Crystal	Symmetry	Case	Theory	Remark	Result
Gd2O6W	P2/c, monoclinic	-	r2SCAN	-	r.m.s. amplitude of vibration of gadolinium parallel to the a axis at 298 K 0.069 Å; rms vibrational amplitude of Gd in the b direction at 298 K 0.065 Å; √⟨u_c²⟩ of Gd at 298 K 0.065 Å; r.m.s. amplitude of vibration of tungsten parallel to the a axis at 298 K 0.059 Å; rms vibrational amplitude of W in the b direction at 298 K 0.053 Å; √⟨u_c²⟩ of W at 298 K 0.055 Å
distorted perovskite CaHfS3	-	for T = 600 K	r2SCAN	-	a-axis lattice thermal conductivity 1.3 W m-1 K-1; lattice contribution to the b-axis thermal conductivity 1.4 W m-1 K-1; lattice part of the thermal conductivity along c 1.2 W m-1 K-1
CdCu2SSe3Si	Cm, monoclinic	mobile holes (h⁺)	r²SCAN with spin–orbit coupling	The undoped crystal's own electrons and holes change the coefficient by 10 μV/K or more up to 10¹⁸ per cm³ at 900 K, and the second set's often at heavier doping and lower temperature too. Those values hang on the gap, and on giving electrons and holes the same relaxation time. r2SCAN usually makes a gap too narrow. HSE06 gives these bands a gap of 1.64 eV	maximum power factor per unit relaxation time (PF/τ) at 300 K 21 ×10¹⁰ W/(m K² s); maximum power factor per unit relaxation time (PF/τ) at 600 K 58 ×10¹⁰ W/(m K² s); maximum power factor per unit relaxation time (PF/τ) at 900 K 81 ×10¹⁰ W/(m K² s)
B1 OZn	-	-	r2SCAN	-	valence band edge slope dE_v/dT at 300 K with fixed lattice parameters 0.16 meV/K; fixed-lattice zero-point renormalisation of the valence band edge 178 meV; phonon-induced shift of the valence band top at T = 300 K in a fixed cell 196 meV